At the GGA-PBEsol level, antifluorite Na2S (space group Fm-3m, cubic) shows a G_VRH of 19.01 GPa, a Young's modulus (Voigt–Reuss–Hill average) of 47.63 GPa, an elastic stiffness c11 of 59.88 GPa, an elastic stiffness c12 of 18.28 GPa, an elastic stiffness c44 of 17.90 GPa and a ν (Hill average) of 0.253. When Na2S (Fm-3m) is measured, the C11 is 81.4 GPa (antifluorite), the C12 is 33.4 GPa (antifluorite) and the C44 is 21.3 GPa (antifluorite).
According to PBEsol+D3(BJ)-ATM, cubic perovskite CsVF3 has a G_VRH of 42.50 GPa, a Young's modulus (Voigt–Reuss–Hill average) of 108.6 GPa, a maximum local spin moment of 2.345 μ_B, a ν (Hill average) of 0.278, an aggregate compressional wave velocity VP of 5.040 km s⁻¹ and a polycrystalline shear wave velocity of 2.796 km s⁻¹.
According to GGA-PBEsol, SrGaSb (space group P3m1, trigonal) has a G_VRH of 20.25 GPa, a Young's modulus (Voigt–Reuss–Hill average) of 52.09 GPa, an elastic stiffness c11 of 75.14 GPa, an elastic stiffness c12 of 26.77 GPa, an elastic stiffness c13 of 30.31 GPa and an elastic stiffness c33 of 47.70 GPa.
According to PET-MAD-S 1.6 (machine-learned potential), NbMoRuPt (space group Pmmm, orthorhombic) has a G_VRH of 109.2 GPa, a Young's modulus (Voigt–Reuss–Hill average) of 286.4 GPa, a ν (Hill average) of 0.311, an aggregate compressional wave velocity VP of 5.503 km s⁻¹, a polycrystalline shear wave velocity of 2.882 km s⁻¹ and a θD^el of 386.6 K.
According to PET-OMAD-S (machine-learned potential), CuAuCdSiTe4 (space group I-4, tetragonal) has a G_VRH of 16.94 GPa, a Young's modulus (Voigt–Reuss–Hill average) of 45.92 GPa, a highest zone-center phonon frequency of the computed cell of 336.2 1/cm, a ΔE_mix vs. I-42m Cu2CdSiTe4 and I-42m Au2CdSiTe4 of -0.347 meV atom⁻¹, a ν (Hill average) of 0.355 and an aggregate compressional wave velocity VP of 3.392 km s⁻¹.
According to SevenNet-0 (machine-learned potential), Fe4ZrSi3 (space group P4/mmm, tetragonal) has a G_VRH of 70.47 GPa, a Young's modulus (Voigt–Reuss–Hill average) of 194.2 GPa, an elastic stiffness c11 of 393.4 GPa, an elastic stiffness c12 of 220.3 GPa, an elastic stiffness c13 of 226.8 GPa and an elastic stiffness c33 of 284.7 GPa.
According to SevenNet-0 (machine-learned potential), V2CGe (space group R3m, rhombohedral) has a G_VRH of 45.32 GPa, a Young's modulus (Voigt–Reuss–Hill average) of 125.7 GPa, an elastic stiffness c11 of 223.0 GPa, an elastic stiffness c12 of 151.8 GPa, an elastic stiffness c13 of 165.4 GPa and an elastic stiffness c33 of 267.0 GPa.
At the PET-MAD-S 1.6 (machine-learned potential) level, CaInO6I (space group P312, trigonal) shows a G_VRH of 46.49 GPa, a Young's modulus (Voigt–Reuss–Hill average) of 120.3 GPa, an elastic stiffness c11 of 219.0 GPa, an elastic stiffness c12 of 111.0 GPa, an elastic stiffness c13 of 50.59 GPa and an elastic stiffness c33 of 104.9 GPa.
At the MACE-MPA-0 (machine-learned potential) level, Ni2TaPO7 (space group Cm) (remark: not the ground state) shows a G_VRH of 49.83 GPa, a Young's modulus (Voigt–Reuss–Hill average) of 130.9 GPa, a ν (Hill average) of 0.314, an aggregate compressional wave velocity VP of 5.805 km s⁻¹, a polycrystalline shear wave velocity of 3.023 km s⁻¹ and a θD^el of 437.2 K.
According to GGA-PBEsol, BaMg3O4 (space group Pm-3m, cubic) has a G_VRH of 62.22 GPa, a Young's modulus (Voigt–Reuss–Hill average) of 157.3 GPa, a ν (Hill average) of 0.264, an aggregate compressional wave velocity VP of 6.763 km s⁻¹, a polycrystalline shear wave velocity of 3.831 km s⁻¹ and a θD^el of 533.6 K.
According to GGA-PBEsol, FrBiCl6 (space group R-3, rhombohedral) has a G_VRH of 2.98 GPa, a Young's modulus (Voigt–Reuss–Hill average) of 7.98 GPa, an elastic stiffness c11 of 12.69 GPa, an elastic stiffness c12 of 5.17 GPa and an elastic stiffness c13 of 4.03 GPa.
According to MACE-MPA-0+D3(BJ) (machine-learned potential), BaSr2Hf3O9 (space group P4/mmm, tetragonal) has a G_VRH of 101.2 GPa, a Young's modulus (Voigt–Reuss–Hill average) of 252.7 GPa, an elastic stiffness c11 of 337.7 GPa, an elastic stiffness c12 of 84.25 GPa, an elastic stiffness c13 of 82.35 GPa and an elastic stiffness c33 of 336.8 GPa.